Calculated properties

a tetragonal GeTe3(113) slab (space group P4/mmm) was studied in r2SCAN+rVV10 (remark: perhaps lowered by a distortion), where its surface energy equals 0.3 J/m2. Within Boltzmann equation in PET-OMat, on a structure that the potential relaxed and DFT didn't, MgMnO3 ilmenite (temperature: 300) is found to have a mean width of the phonons, as a share of their frequency, at 300 K by the Boltzmann equation in a learned potential of 0.90 %, a share of the lattice thermal conductivity that is tunnelling between modes at 300 K by the Boltzmann equation in a learned potential of 2.00 %, a share of the heat-carrying phonons' scattering that is by four-phonon collisions at 300 K by the Boltzmann equation in a learned potential of 5.0 % and a free path beyond which half of the heat is carried at 300 K by the Boltzmann equation in a learned potential of 43.2 nm. monoclinic scandium sesquioxide (Sc2O3) (space group C2/m) was studied in DD-r2SCANH, where its calculated band gap equals 6.5 eV. Experiment gives Sc2O3 (cubic, Ia-3) a band gap of 6.0 eV. Within r2SCAN, Cu3Zn2Ga (space group P2/c) is found to have a shear modulus of 48 GPa and a Young's modulus of 128 GPa. monoclinic titanium vanadium oxide (TiV2O6) (space group Cm) was studied in r2SCAN+U, where its formation energy equals -2.7 eV/atom. Within TASK, tetragonal ZrNbWO6(AsO4) (space group P42) is found to have a calculated excess of the least direct gap over the band gap in TASK of 0.03 eV. Within r2SCAN, monoclinic CaB2C16 (space group C2/m) is found to have a volume of 11 Å³/atom. orthorhombic lithium nickel dioxide (LiNiO2) (space group Pmmn) was studied in r2SCAN+U, where its shear modulus equals 93 GPa and its Young's modulus equals 227 GPa. monoclinic aluminum titanium tantalum oxide (AlTiTaO6) (space group Pc) was studied in BEEF-vdW, where its volume equals 11 Å³/atom. Within r2SCAN with independent particles and HSE06's gap, at long wavelengths, hexagonal lutetium orthoborate (LuBO3) (space group P-62c) (gap: HSE06, wavelength: 589, thickness: 500) is found to have a long-wave refractive index by independent particles of 1.73 and a long-wave birefringence by independent particles of 0.014. hexagonal zirconium beryllium boride (Zr3BeB5) (space group P-62m) was studied in r2SCAN, where its volume equals 11 Å³/atom. Within HSE06, tetragonal sodium magnesium hydride (Na2MgH4) (space group I4/mmm) is found to have a calculated least direct gap of 5.04 eV, a density of 1.43 g/cm³ and an energy above competing phases of 16 meV/atom. Within r2SCAN+U, cubic manganese molybdenum oxide (MnMo2O4) (space group Fd-3m) is found to have a volume of 13 Å³/atom. orthorhombic ordered Sc0.5Al0.5N (space group Pna21) was studied in r2SCAN, where its largest coupling of a longitudinal thickness vibration equals 29.3 %, its largest longitudinal piezoelectric strain coefficient equals 47.4 pC/N, its largest longitudinal piezoelectric stress coefficient equals 3.03 C/m², its largest transverse coefficient e31,f of a clamped film equals 3.58 C/m², its largest longitudinal piezoelectric voltage coefficient equals 154.0 mV m/N and its largest harvesting figure e31,f²/ε equals 66.1 GPa. The (0001) surface plane of trigonal lithium copper silicide (Li5Cu2Si2) (space group P-3m1) was studied in r2SCAN, where its work function equals 2.8 eV. tetragonal intermetallic HfPd5Al2 (space group I4/mmm) (spin-orbit: if heavy) was studied in the Boltzmann equation for a metal (r2SCAN, scaled by Ziman's formula, with PBEsol's spin-orbit correction), where its phonon-limited resistivity at 77 K by Ziman's formula in r2SCAN, with any correction for spin-orbit coupling equals 3.09 μΩ cm.